r²SCAN predicts that the point defect V_Zn⁰ in orthorhombic Na₂S₂Zn (Ibam) (Zn-rich chemical potentials) has a formation energy of 3.27 eV.
r2SCANh gives monoclinic HgO₁₆Se₁₆Zn₃₁ (C2) a formation energy of -1.15 eV per atom.
r2SCAN+rVV10 gives tetragonal Cu₃InTe₄ (P-4m2) a magnetic moment of 0.00 μB per atom.
the study of a defect (r2SCAN+rVV10, against HSE06's band edges) predicts that the point defect Hᵢ in tetragonal As₄BeMgSn₂ (I-4) has a defect's formation energy in mid-gap, under the growth that favours it of 1.67 eV.
r²SCAN gives the omega-Zr(21-31) surface a work function of 3.35 eV. In experiments on Zr (hcp, P63/mmc), the work function is 4.1 eV (298.15 K).
r2SCAN+rVV10 gives wurtzite-derived Zn2SbN3 (Cmc21) a volume of 12.8 Å³ per atom.
r²SCAN predicts that Ag3In2 (P-3m1) has a formation energy of -0.04 eV per atom.
r²SCAN predicts that Fe2CoAl8 (C2/m) has a magnetic moment of 0.00 μB per atom.
r²SCAN predicts that tetragonal GeSi₂V₅ (I4/mcm) has a bulk modulus of 197 GPa.
r2SCANh gives Ga24ZrGe5O48 (P2/m) a volume of 10.9 Å³ per atom.
r2SCAN+U predicts that the point defect Vac_V⁰ in tetragonal Mo₂O₆V (P4₂/mnm) (V-rich chemical potentials) has a formation energy of 5.50 eV.
r²SCAN gives the cubic Ag₂Pd₆S(100) surface (Fm-3m) a surface energy of 1.27 J/m².
GGA-PBEsol predicts that the hexagonal Hg₃Li(10-10) surface (P6₃/mmc) has a surface energy of 0.43 J/m².
r²SCAN gives β-CoGa (without spin polarization) a density of 9.29 g/cm³, a cohesive energy of 3.94 eV/atom and a states at Fermi level of 0.48 per eV per atom.
RPBE gives the orthorhombic BPd₃(001) surface (Pnma) an adsorption energy of H by RPBE of -0.26 eV.
r²SCAN predicts that monoclinic As₄Hf₃Pd₄ (Pm) has a magnetic moment of 0.00 μB per atom.